formula & symmetry & case & functional & result \\
\hline
Nowotny–Juza LiMgAs & - & -0.75% uniaxial strain along [001] & PBE & static k value 13 \\
cubic MnPd2Ge & Fm-3m & on the lattice of MnCo2Ge & r2SCAN & lowest optical-branch frequency at the BZ center (negative for an imaginary mode) 201.3 1/cm \\